## IGZO (space group P2/m), F interstitial defect, cation-ordered cell, M = 3 μB at charge +2, M = 2 μB at charge +1, metastable structure in charge state +1
HSE06 + one-dimensional multiphonon theory results
remark: the same atoms are lower as another defect; the carrier changes its orbital on the way; from an extrapolated curve; other routes probably dominate; such values missed their lab check badly, and real capture can be far faster
electron capture cross section by direct multiphonon emission at 300 K for the defect in charge state +2: 8.6e-21 cm²
electron capture cross section by direct multiphonon emission at 150 K for the defect in charge state +2: 2.1e-22 cm²
electron capture cross section by direct multiphonon emission at 450 K for the defect in charge state +2: 1.1e-19 cm²
electron capture coefficient Cn at 300 K by direct multiphonon capture, initial charge state +2: 2e-13 cm³/s
local Arrhenius activation energy of the electron-capture cross-section σn at about 300 K, trap charge +2 before capture: 0.16 eV

## 4H-silicon carbide, Au interstitial defect, M_tot = 0 μ_B at q = +1, M_tot = 1 μ_B at q = 0, metastable state at q = +1
HISS + one-dimensional multiphonon theory with HSE06 coupling results
remark: one charge is never the lowest (negative U); depends on where the coupling is taken; such values missed their lab check badly, and real capture can be far faster
hole trapping cross-section at 300 K, direct multiphonon mechanism, trap charge 0 before capture: 8.4e-24 cm²

## diamond cubic silicon, H interstitial defect neighboring Au at a substitutional site, M_tot = 1 μ_B at q = +1, M_tot = 2 μ_B at q = 0
HSE06 + one-dimensional multiphonon theory results
remark: the spin is unsure; from an extrapolated curve; such values missed their lab check badly, and real capture can be far faster
hole trapping cross-section at 300 K, direct multiphonon mechanism, trap charge 0 before capture: 8.8e-15 cm²
hole trapping cross-section at 150 K, direct multiphonon mechanism, trap charge 0 before capture: 5.1e-15 cm²
hole trapping cross-section at 450 K, direct multiphonon mechanism, trap charge 0 before capture: 1.1e-14 cm²
direct multiphonon hole capture coefficient at 300 K for the defect in charge state 0: 1.4e-07 cm³/s
Ea(σp) near 300 K, q = 0 before capture: 0.02 eV

## beta-gallium(III) oxide, As atom occupying an O lattice site, O site, CN = 3 (Ga), d_avg = 1.91 Å, M = 0 μB (q = +3), 1 μB (q = +2), metastable at q = +3
HSE06 + one-dimensional multiphonon theory results
remark: it has rearranged away from the named sites; one charge is never the lowest (negative U); from an extrapolated curve; near or past the s-wave limit, so it only shows fast capture; such values missed their lab check badly, and real capture can be far faster
electron capture cross section by direct multiphonon emission at 300 K for the defect in charge state +3: 1.6e-13 cm²
electron capture cross section by direct multiphonon emission at 150 K for the defect in charge state +3: 3.4e-13 cm²
electron capture cross section by direct multiphonon emission at 450 K for the defect in charge state +3: 9.7e-14 cm²
electron capture coefficient Cn at 300 K by direct multiphonon capture, initial charge state +3: 3.6e-06 cm³/s
local Arrhenius activation energy of the electron-capture cross-section σn at about 300 K, trap charge +3 before capture: -0.03 eV

## monoclinic HfO2 (space group P21/c), Sr on Hf's site, net spin 0 μB at charge 0 and 1 μB at charge -1, in a metastable form at charge 0
HISS + one-dimensional multiphonon theory with HSE06 coupling results
remark: one charge is never the lowest (negative U); the host also self-traps holes; other routes probably dominate; such values missed their lab check badly, and real capture can be far faster
hole trapping cross-section at 300 K, direct multiphonon mechanism, trap charge -1 before capture: 1.2e-18 cm²

## hexagonal gallium(III) nitride, Sb atom occupying a N lattice site, M_tot = 1 μ_B at q = +3, M_tot = 2 μ_B at q = +2
HISS + one-dimensional multiphonon theory with HSE06 coupling results
remark: the spin is unsure; a lower electronic state was found; one vibration describes it poorly; the repulsion is overstated; such values missed their lab check badly, and real capture can be far faster
hole trapping cross-section at 300 K, direct multiphonon mechanism, trap charge +2 before capture: 3.9e-21 cm²

## zinc-blende Si0.5Ge0.5, Si self-interstitial, chemically ordered alloy, total spin moment of 1 μ_B in the +1 charge state and 0 μ_B in the 0 charge state
r2SCAN + one-dimensional multiphonon theory with HSE06 coupling results
remark: one charge is never the lowest (negative U); one vibration describes it poorly; the carrier changes its orbital on the way; one charge would lose its carrier to a band; such values missed their lab check badly, and real capture can be far faster
hole trapping cross-section at 300 K, direct multiphonon mechanism, trap charge 0 before capture: 1.4e-16 cm²

## α-quartz SiO2 (space group P3221), interstitial Na, net spin 1 μB at charge 0 and 0 μB at charge -1, in a metastable form at charge 0
HSE06 + one-dimensional multiphonon theory results
remark: one charge is never the lowest (negative U); near or past the s-wave limit, so it only shows fast capture; such values missed their lab check badly, and real capture can be far faster
electron capture cross section by direct multiphonon emission at 300 K for the defect in charge state 0: 3.9e-13 cm²
electron capture cross section by direct multiphonon emission at 150 K for the defect in charge state 0: 5.7e-13 cm²
electron capture cross section by direct multiphonon emission at 450 K for the defect in charge state 0: 3e-13 cm²
electron capture coefficient Cn at 300 K by direct multiphonon capture, initial charge state 0: 6.5e-06 cm³/s
local Arrhenius activation energy of the electron-capture cross-section σn at about 300 K, trap charge 0 before capture: -0.02 eV

## β-silicon nitride, Mn atom occupying a Si lattice site, M_tot = 4 μ_B at q = -1, M_tot = 5 μ_B at q = -2
HISS + one-dimensional multiphonon theory with HSE06 coupling results
remark: from an extrapolated curve; other routes probably dominate; such values missed their lab check badly, and real capture can be far faster
hole trapping cross-section at 300 K, direct multiphonon mechanism, trap charge -2 before capture: 3e-24 cm²

## alpha-aluminum oxide (space group R-3c), P atom occupying an Al lattice site, M_tot = 1 μ_B at q = +1, M_tot = 0 μ_B at q = 0
HSE06 + one-dimensional multiphonon theory results
remark: one charge is never the lowest (negative U); such values missed their lab check badly, and real capture can be far faster
hole trapping cross-section at 300 K, direct multiphonon mechanism, trap charge 0 before capture: 1.9e-23 cm²
hole trapping cross-section at 150 K, direct multiphonon mechanism, trap charge 0 before capture: 1e-23 cm²
hole trapping cross-section at 450 K, direct multiphonon mechanism, trap charge 0 before capture: 9e-23 cm²
direct multiphonon hole capture coefficient at 300 K for the defect in charge state 0: 1.5e-16 cm³/s
Ea(σp) near 300 K, q = 0 before capture: 0.07 eV

## diamond (carbon), Fe at a substitutional site, M_tot = 0 μ_B at q = 0, M_tot = 1 μ_B at q = -1
r2SCAN + one-dimensional multiphonon theory with HSE06 coupling results
remark: from an extrapolated curve; other routes probably dominate; such values missed their lab check badly, and real capture can be far faster
electron capture cross section by direct multiphonon emission at 300 K for the defect in charge state 0: 6.7e-18 cm²

## A-type lanthana, Zn atom occupying a La lattice site, M_tot = 2 μ_B at q = +1, M_tot = 1 μ_B at q = 0
HISS + one-dimensional multiphonon theory with HSE06 coupling results
remark: the same atoms are lower as another defect; the host also self-traps holes; from an extrapolated curve; such values missed their lab check badly, and real capture can be far faster
hole trapping cross-section at 300 K, direct multiphonon mechanism, trap charge 0 before capture: 3.5e-15 cm²